| Formula | Space group | System | experiment | Functional | Remark | Result |
|---|---|---|---|---|---|---|
| CaY₃Zr₂N₆ | C2/m | - | - | r²SCAN | - | lattice constant a 14.67 Å; lattice constant b 3.371 Å; lattice constant c 6.782 Å; density 5.827 g/cm³; mean distance to the nearest neighbour 2.299 Å; β of the conventional cell 103.1 ° |
| TaV2Mn3 | P4/mmm | - | - | r²SCAN | - | lattice constant a 2.924 Å; lattice constant c 8.774 Å |
| TaNb₄ | I4/m | - | - | r²SCAN | - | lattice constant a 7.385 Å; lattice constant c 3.304 Å; density 10.19 g/cm³; mean distance to the nearest neighbour 2.839 Å; shortest distance between two atoms 2.829 Å |
| L12 TiCo3 | Pm-3m | Ni substituting for Ti, 1 in 8 | - | r²SCAN | doubtful | lattice constant a 3.578 Å; mean distance from the doped site to its 12 nearest neighbours 2.465 Å; change in volume per atom -0.721 % |
| Pb₅CdSe₃Te₃ | Pmm2 | - | - | r²SCAN | - | lattice constant a 4.439 Å; lattice constant b 6.294 Å; lattice constant c 13.42 Å |
| Mg₅PdIn | P4/mmm | mercury substitutional on indium, 1 out of 4 | - | r²SCAN | - | lattice constant a 4.573 Å; lattice constant c 7.007 Å; mean distance from the doped site to its 12 nearest neighbours 3.095 Å; change in volume per atom -0.847 % |
| MgNbGa2 | P4/mmm | - | - | r²SCAN | - | lattice constant a 4.113 Å; lattice constant c 3.890 Å |
| NaAg₃HfS₄ | P4̄3m | - | - | r²SCAN | - | lattice constant a 6.107 Å |
| La3Co2Ge4 | C2/m | - | - | GGA-PBEsol | - | lattice constant a 11.37 Å; lattice constant b 4.166 Å; lattice constant c 8.162 Å; density 7.454 g/cm³; mean distance to the nearest neighbour 2.589 Å; β of the conventional cell 108.0 ° |
| YSc₄Ir₅ | P4/mmm | hafnium substitutional on scandium (8-fold site), 1 out of 16 | - | r²SCAN | - | lattice constant a 3.176 Å; lattice constant c 17.09 Å; mean distance from the doped site to its 8 nearest neighbours 2.775 Å; change in volume per atom 0.323 % |
| phenacite-type germanium(IV) nitride | - | tellurium substitutional on germanium, 1 out of 12 | - | HSE06 | - | lattice constant a 8.092 Å; lattice constant c 3.115 Å; mean distance from the doped site to its 4 nearest neighbours 2.082 Å; change in volume per atom 1.351 % |
| A15 Nb₃Au | - | vanadium substitutional on niobium, with 8.33% vanadium | - | r²SCAN | - | lattice constant a 5.196 Å; mean distance from the doped site to its 14 nearest neighbours 3.004 Å; change in volume per atom -1.206 % |
| Zr₆CN₅ | C2/m | arsenic substitutional on nitrogen (site 2 of 3), with 20% arsenic | - | r²SCAN | - | lattice constant a 5.835 Å; lattice constant b 10.16 Å; lattice constant c 5.860 Å; mean distance from the doped site to its 6 nearest neighbours 2.586 Å; change in volume per atom 11.37 % |
| silver gallium telluride (AgGaTe₂) | P2₁/c | - | AgGaTe2 (chalcopyrite, I-42d): density = 6.05 g/cm³ (X-ray) | HSE06 | - | lattice constant a 8.393 Å; lattice constant b 8.424 Å; lattice constant c 7.569 Å; density 5.896 g/cm³; mean distance to the nearest neighbour 2.677 Å; β of the conventional cell 114.3 ° |
| GeSi₂ | Pmna | boron substitutional on silicon (next to 4 Si), 1 out of 16 | - | r²SCAN | - | lattice constant a 3.845 Å; lattice constant b 11.50 Å; lattice constant c 5.467 Å; mean distance from the doped site to its 4 nearest neighbours 2.084 Å; change in volume per atom -3.722 % |
| Mg₂Zn₅S₇ | R3m | lithium substitutional on zinc (site 5 of 5), 1 out of 15 | - | r²SCAN | - | lattice constant a 3.856 Å; lattice constant c 66.69 Å; mean distance from the doped site to its 4 nearest neighbours 2.405 Å; change in volume per atom 0.079 % |